Simulation summary

r2SCAN run on Mg3CdSe4 (P-43m) finished: hole mass (harmonic mean over directions) = 0.493 m_e, energy of mixing from CdSe and MgSe in the F-43m structure = 0.910 meV/atom
PBEsol run on MgLaCuAs2 (magnesium lanthanum copper arsenide) (P3m1) finished: hole mass (harmonic mean over directions) = 0.299 m_e